Computed values

r2SCAN predicts that Pt₄SnSi₃S₄ [P1] has a hole conductivity effective mass (directional harmonic mean) of 0.482 m_e, a maximum zone-centre vibrational frequency of the computational cell of 418.2 cm-1 and a mixing energy relative to PtSiS and PtSnS in the Pca21 structure of 37.05 meV atom⁻¹.

v2-sregTM gives Na₂AgPO₄ [I4̄2m] a hole conductivity effective mass (directional harmonic mean) of 1.727 m_e.

r2SCAN+SOC predicts that Cd₄Zn₄S₇Se [P3m1] has a hole conductivity effective mass (directional harmonic mean) of 0.444 m_e.

r2SCAN gives CsNaCdTe₂ [I4̄m2] a hole conductivity effective mass (directional harmonic mean) of 0.539 m_e.

r2SCAN predicts that Sr₂AlTaO₆ [I4/m] (remark: doubtful) has a hole conductivity effective mass (directional harmonic mean) of 1.157 m_e.

r2SCAN predicts that Mg₃Zn₃S₂Te₄ [Cm] (remark: doubtful) has a hole conductivity effective mass (directional harmonic mean) of 0.527 m_e.

PBEsol gives Ca4Sn2TeSe5 [C2/m] (remark: doubtful: it relaxed to a cell whose proportions differ from the given one's by over 8%) a hole conductivity effective mass (directional harmonic mean) of 0.309 m_e, a VRH shear modulus G of 29.51 GPa, an E_VRH of 74.01 GPa, a maximum zone-centre vibrational frequency of the computational cell of 240.9 cm-1, a mixing energy relative to Ca₂SnTe₃ and Ca₂SnSe₃ in the P3̄m1 structure of 23.40 meV atom⁻¹ and a νH of 0.254.

r2SCAN gives MgBeGe2As3P [P1] a hole conductivity effective mass (directional harmonic mean) of 0.236 m_e, a VRH shear modulus G of 41.38 GPa, an E_VRH of 103.7 GPa, a maximum zone-centre vibrational frequency of the computational cell of 501.8 cm-1, a mixing energy relative to MgBeGe₂P₄ and MgBeGe₂As₄ in the I4̄ structure of 2.23 meV atom⁻¹ and a νH of 0.253.

PBEsol gives K₂NaTa₃O₉ [P3̄m1] (remark: doubtful) a hole conductivity effective mass (directional harmonic mean) of 1.507 m_e.

r2SCAN+D3(BJ)-ATM predicts that Ta2S5 [C2/c] has a hole conductivity effective mass (directional harmonic mean) of 0.405 m_e.

optPBE-vdW predicts that Bi3SbSe3Te3 [R3m] has a hole conductivity effective mass (directional harmonic mean) of 0.304 m_e.

r2SCAN predicts that Ag₂ZnSiS₂Se₂ [C2] has a hole conductivity effective mass (directional harmonic mean) of 1.028 m_e.

LDA+U gives BTaO₄ [F4̄3m] (remark: doubtful) a hole conductivity effective mass (directional harmonic mean) of 1.817 m_e.

TM predicts that Cs₂AcLaSe₂S₂ [P2/m] has a hole conductivity effective mass (directional harmonic mean) of 0.663 m_e and a mixing energy relative to Cs₂AcLaS₄ and Cs₂AcLaSe₄ in the P2/m structure of 13.01 meV atom⁻¹.

r2SCAN+D4 gives Ca₂ZnTe₃ [P3̄m1] a hole conductivity effective mass (directional harmonic mean) of 0.349 m_e.

r2SCAN+SOC predicts that Al₂C₃N₆ [R3̄c] has a hole conductivity effective mass (directional harmonic mean) of 1.346 m_e.

HSE06 predicts that GdSH [P6₃/mmc] has a hole conductivity effective mass (directional harmonic mean) of 0.202 m_e and a maximum local spin moment of 6.848 μB.

PBEsol predicts that TlNbO4 [P2/c] (remark: doubtful) has a hole conductivity effective mass (directional harmonic mean) of 1.286 m_e.

PBEsol predicts that YGe2NbO8 [I-4] (remark: doubtful) has a hole conductivity effective mass (directional harmonic mean) of 1.597 m_e.

r2SCAN gives ordered Cs₀.₇₅K₀.₂₅I [Cmmm] (remark: doubtful) a hole conductivity effective mass (directional harmonic mean) of 1.271 m_e.

HISS predicts that LaYSe4 [C2/m] (remark: doubtful) has a hole conductivity effective mass (directional harmonic mean) of 0.964 m_e.

r2SCAN+D4 gives BaSrAlGa3O8 [P3] (remark: doubtful) a hole conductivity effective mass (directional harmonic mean) of 2.164 m_e.

PBEsol predicts that Y₃Ag₄InO₈ [R3̄m] (remark: doubtful) has a hole conductivity effective mass (directional harmonic mean) of 3.238 m_e.

r2SCAN gives MgZn₅S₂Te₄ [P3m1] a hole conductivity effective mass (directional harmonic mean) of 0.341 m_e.